Computed values

When monoclinic AlPt6La2Ge (space group C2/m, No. 12) is calculated with DFT (r2SCAN), the electrons per atom (filled shells, Al 3p) is 2.1, the band centre from the Fermi level (filled shells, Al 3p) is -3.72 eV, the electrons per atom (filled shells, Ge 4s) is 1.4, the band centre from the Fermi level (filled shells, Ge 4s) is -9.84 eV, the electrons per atom (filled shells, Ge 4p) is 2.9 and the band centre from the Fermi level (filled shells, Ge 4p) is -4.24 eV.
We ran r²SCAN+rVV10 on RbAgScCl5 (space group C2/c) and found that its electrons per atom (filled shells, Rb 4p) is 6.0, its band centre from the valence band top (filled shells, Rb 4p) is -9.28 eV, its electrons per atom (filled shells, Ag 4d) is 9.9, its band centre from the valence band top (filled shells, Ag 4d) is -1.63 eV, its electrons per atom (filled shells, Sc 3d) is 1.5 and its electrons per atom (filled shells, Cl 3p) is 5.6.
We ran r²SCAN+U on monoclinic PuTlRb2Cl6 (space group P21/c, No. 14) and found that its electrons per atom (filled shells, Rb 4p) is 6.0, its band centre from the valence band top (filled shells, Rb 4p) is -10.17 eV, its electrons per atom (filled shells, Tl 6s) is 1.9, its band centre from the valence band top (filled shells, Tl 6s) is -3.91 eV, its electrons per atom (filled shells, Tl 6p) is 0.7 and its electrons per atom (filled shells, Pu 6d) is 1.8.
We ran DFT (r2SCAN) on Y2Zn2Sn (space group Cmmm) and found that its electrons per atom (filled shells, Sn 5p) is 3.2 and its band centre from the Fermi level (filled shells, Sn 5p) is -2.44 eV.
When Ti2Ni2InBi (space group I-42d) is calculated with DFT (r2SCAN), the electrons per atom (filled shells, In 5p) is 2.7, the band centre from the valence band top (filled shells, In 5p) is -2.14 eV, the electrons per atom (filled shells, Bi 6s) is 1.7, the band centre from the valence band top (filled shells, Bi 6s) is -11.74 eV, the electrons per atom (filled shells, Bi 6p) is 3.8 and the band centre from the valence band top (filled shells, Bi 6p) is -3.48 eV.
We ran DFT (r2SCAN) on orthorhombic Zn3Ni2Ba (space group Cmcm, No. 63) and found that its electrons per atom (filled shells, Ba 5p) is 6.0, its band centre from the Fermi level (filled shells, Ba 5p) is -13.95 eV, its electrons per atom (filled shells, Ni 3d) is 9.1, its band centre from the Fermi level (filled shells, Ni 3d) is -1.64 eV, its electrons per atom (filled shells, Zn 3d) is 10 and its band centre from the Fermi level (filled shells, Zn 3d) is -7.33 eV.
We ran DFT (r2SCAN) on tetragonal In2MgCa2 (space group P4/mbm, No. 127) and found that its electrons per atom (filled shells, In 5s) is 1.5, its band centre from the Fermi level (filled shells, In 5s) is -5.34 eV, its electrons per atom (filled shells, In 5p) is 3.1 and its band centre from the Fermi level (filled shells, In 5p) is -1.56 eV.
When tetragonal Al2CuZr4 (space group I4mm, No. 107) is calculated with DFT (r2SCAN), the electrons per atom (filled shells, Zr 4d) is 3.2, the band centre from the Fermi level (filled shells, Zr 4d) is -1.72 eV, the electrons per atom (filled shells, Cu 3d) is 9.6, the band centre from the Fermi level (filled shells, Cu 3d) is -3.47 eV, the electrons per atom (filled shells, Al 3p) is 2.2 and the band centre from the Fermi level (filled shells, Al 3p) is -2.71 eV.
When cubic Al4La17Si9N33 (space group F-43m, No. 216) is calculated with DFT (r2SCAN), the electrons per atom (filled shells, La 5d) is 1.3, the band centre from the valence band top (filled shells, La 5d) is -2.28 eV, the electrons per atom (filled shells, La 4f) is 0.2, the band centre from the valence band top (filled shells, La 4f) is -1.36 eV, the electrons per atom (filled shells, Al 3p) is 0.8 and the band centre from the valence band top (filled shells, Al 3p) is -3.09 eV.
When cubic BiCoZr (space group F-43m, No. 216) is calculated with DFT (r2SCAN), the electrons per atom (filled shells, Bi 6p) is 3.6 and the band centre from the valence band top (filled shells, Bi 6p) is -3.18 eV.
When Y2NiRuAl (space group Imm2) is calculated with DFT (r2SCAN), the electrons per atom (filled shells, Al 3p) is 2.2 and the band centre from the Fermi level (filled shells, Al 3p) is -2.81 eV.
We ran DFT (r2SCAN) on monoclinic ZrIn2BaF8 (space group P2/m, No. 10) and found that its electrons per atom (filled shells, Zr 4d) is 1.5, its band centre from the valence band top (filled shells, Zr 4d) is -5.76 eV, its electrons per atom (filled shells, F 2p) is 5.6 and its band centre from the valence band top (filled shells, F 2p) is -4.41 eV.
We ran DFT (r2SCAN) on tetragonal RuNi3Y2As4 (space group P-4m2, No. 115) and found that its electrons per atom (filled shells, Y 4d) is 2.2, its band centre from the Fermi level (filled shells, Y 4d) is -3.26 eV, its electrons per atom (filled shells, Ni 3d) is 8.8, its band centre from the Fermi level (filled shells, Ni 3d) is -2.55 eV, its electrons per atom (filled shells, Ru 4d) is 7.4 and its band centre from the Fermi level (filled shells, Ru 4d) is -2.62 eV.
When tetragonal Cd2Rb3F7 (space group I4/mmm, No. 139) is calculated with DFT (r2SCAN), the electrons per atom (filled shells, Rb 4p) is 6.0, the band centre from the valence band top (filled shells, Rb 4p) is -8.10 eV, the electrons per atom (filled shells, Cd 4d) is 9.9, the band centre from the valence band top (filled shells, Cd 4d) is -5.13 eV, the electrons per atom (filled shells, F 2p) is 5.8 and the band centre from the valence band top (filled shells, F 2p) is -1.80 eV.
We ran r²SCAN+U on cubic MnZnRb2F6 (space group Fm-3m, No. 225) and found that its electrons per atom (filled shells, F 2p) is 5.8 and its band centre from the valence band top (filled shells, F 2p) is -4.06 eV.
When monoclinic AuAsO4 (space group C2/c, No. 15) is calculated with DFT (r2SCAN), the electrons per atom (filled shells, O 2p) is 4.9 and the band centre from the valence band top (filled shells, O 2p) is -3.03 eV.
We ran DFT (r2SCAN) on monoclinic CoY2Si (space group P21/m, No. 11) and found that its electrons per atom (filled shells, Y 4d) is 2.1, its band centre from the Fermi level (filled shells, Y 4d) is -1.83 eV, its electrons per atom (filled shells, Co 3d) is 7.8, its band centre from the Fermi level (filled shells, Co 3d) is -1.99 eV, its electrons per atom (filled shells, Si 3p) is 3.3 and its band centre from the Fermi level (filled shells, Si 3p) is -2.40 eV.
We ran DFT (r2SCAN) on orthorhombic Ir3Rh3Nb2 (space group Pmmm, No. 47) and found that its electrons per atom (filled shells, Nb 4d) is 4.1, its band centre from the Fermi level (filled shells, Nb 4d) is -3.55 eV, its electrons per atom (filled shells, Rh 4d) is 8.2, its band centre from the Fermi level (filled shells, Rh 4d) is -3.20 eV, its electrons per atom (filled shells, Ir 5d) is 7.8 and its band centre from the Fermi level (filled shells, Ir 5d) is -3.48 eV.
When orthorhombic ZnY2As (space group Amm2, No. 38) is calculated with DFT (r2SCAN), the electrons per atom (filled shells, Y 4d) is 2.3, the band centre from the Fermi level (filled shells, Y 4d) is -1.98 eV, the electrons per atom (filled shells, Zn 3d) is 9.9, the band centre from the Fermi level (filled shells, Zn 3d) is -7.47 eV, the electrons per atom (filled shells, As 4s) is 1.6 and the band centre from the Fermi level (filled shells, As 4s) is -11.66 eV.
When K2PaF6 (space group P-62m) is calculated with DFT (r2SCAN), the electrons per atom (filled shells, F 2p) is 5.5 and the band centre from the valence band top (filled shells, F 2p) is -6.23 eV.
When orthorhombic Al4NiZr (space group Cmcm, No. 63) is calculated with DFT (r2SCAN), the electrons per atom (filled shells, Zr 4d) is 3.2, the band centre from the Fermi level (filled shells, Zr 4d) is -2.50 eV, the electrons per atom (filled shells, Ni 3d) is 8.9, the band centre from the Fermi level (filled shells, Ni 3d) is -2.95 eV, the electrons per atom (filled shells, Al 3p) is 2.2 and the band centre from the Fermi level (filled shells, Al 3p) is -4.09 eV.
When monoclinic UTe2I2 (space group C2/m, No. 12) is calculated with r²SCAN+rVV10, the electrons per atom (filled shells, U 6d) is 2.5, the electrons per atom (filled shells, U 5f) is 2.9, the band centre from the valence band top (filled shells, U 5f) is -0.42 eV, the electrons per atom (filled shells, Te 5s) is 1.8, the band centre from the valence band top (filled shells, Te 5s) is -10.46 eV and the electrons per atom (filled shells, Te 5p) is 4.1.
We ran DFT (r2SCAN) on tetragonal Au4Cu4Pd5 (space group I4/m, No. 87) and found that its electrons per atom (filled shells, Pd 4d) is 9.4, its band centre from the Fermi level (filled shells, Pd 4d) is -2.36 eV, its electrons per atom (filled shells, Cu 3d) is 9.8, its band centre from the Fermi level (filled shells, Cu 3d) is -2.12 eV, its electrons per atom (filled shells, Au 5d) is 9.7 and its band centre from the Fermi level (filled shells, Au 5d) is -4.31 eV.
We ran DFT (r2SCAN) on hexagonal PtCo3Sc2 (space group P63/mmc, No. 194) and found that its electrons per atom (filled shells, Sc 3d) is 1.9, its band centre from the Fermi level (filled shells, Sc 3d) is -2.39 eV, its electrons per atom (filled shells, Co 3d) is 7.8, its band centre from the Fermi level (filled shells, Co 3d) is -2.44 eV, its electrons per atom (filled shells, Pt 5d) is 9.0 and its band centre from the Fermi level (filled shells, Pt 5d) is -4.14 eV.
When tetragonal Rh4MnTi5 (space group P4/mmm, No. 123) is calculated with DFT (r2SCAN), the electrons per atom (filled shells, Ti 3d) is 2.8, the band centre from the Fermi level (filled shells, Ti 3d) is -2.57 eV, the electrons per atom (filled shells, Mn 3d) is 6.0, the band centre from the Fermi level (filled shells, Mn 3d) is -1.73 eV, the electrons per atom (filled shells, Rh 4d) is 8.3 and the band centre from the Fermi level (filled shells, Rh 4d) is -3.52 eV.
We ran r²SCAN+rVV10 on RbLuMnTe3 (space group Cmcm) and found that its electrons per atom (filled shells, Rb 4p) is 6.0, its band centre from the valence band top (filled shells, Rb 4p) is -11.09 eV, its electrons per atom (filled shells, Lu 5d) is 2.0, its electrons per atom (filled shells, Lu 4f) is 14, its band centre from the valence band top (filled shells, Lu 4f) is -4.92 eV and its electrons per atom (filled shells, Mn 3d) is 5.4.
When trigonal PaGaRbCl6 (space group P-31c, No. 163) is calculated with r²SCAN+rVV10, the electrons per atom (filled shells, Pa 5f) is 1.8, the band centre from the valence band top (filled shells, Pa 5f) is -1.58 eV, the electrons per atom (filled shells, Cl 3p) is 5.4 and the band centre from the valence band top (filled shells, Cl 3p) is -4.07 eV.
We ran r²SCAN+rVV10 on triclinic CuC4N10H10Br2 (space group P-1, No. 2) and found that its electrons per atom (filled shells, H 1s) is 0.6, its band centre from the valence band top (filled shells, H 1s) is -6.40 eV, its electrons per atom (filled shells, Br 4p) is 5.6 and its band centre from the valence band top (filled shells, Br 4p) is -1.22 eV.
We ran DFT (r2SCAN) on monoclinic SnGaPt2 (space group P21/m, No. 11) and found that its electrons per atom (filled shells, Pt 5d) is 9.0, its band centre from the Fermi level (filled shells, Pt 5d) is -3.83 eV, its electrons per atom (filled shells, Ga 4s) is 1.3, its band centre from the Fermi level (filled shells, Ga 4s) is -6.89 eV, its electrons per atom (filled shells, Ga 4p) is 2.1 and its band centre from the Fermi level (filled shells, Ga 4p) is -4.20 eV.
We ran DFT (r2SCAN) on cubic Mn23B6 (space group Fm-3m, No. 225) and found that its electrons per atom (filled shells, Mn 3d) is 5.7, its band centre from the Fermi level (filled shells, Mn 3d) is -2.83 eV, its electrons per atom (filled shells, B 2p) is 2.9 and its band centre from the Fermi level (filled shells, B 2p) is -3.93 eV.
We ran DFT (r2SCAN) on BaY2ZnS5 (space group I4/mcm) and found that its electrons per atom (filled shells, Ba 5p) is 6.0, its band centre from the valence band top (filled shells, Ba 5p) is -12.49 eV, its electrons per atom (filled shells, Y 4d) is 1.8, its electrons per atom (filled shells, Zn 3d) is 10, its band centre from the valence band top (filled shells, Zn 3d) is -6.87 eV and its electrons per atom (filled shells, S 3p) is 5.0.
When orthorhombic VK5I8 (space group Cmmm, No. 65) is calculated with r²SCAN+U+rVV10, the electrons per atom (filled shells, K 3p) is 6.0, the band centre from the valence band top (filled shells, K 3p) is -12.45 eV, the electrons per atom (filled shells, V 3d) is 3.5, the band centre from the valence band top (filled shells, V 3d) is -1.35 eV, the electrons per atom (filled shells, I 5p) is 5.6 and the band centre from the valence band top (filled shells, I 5p) is -0.92 eV.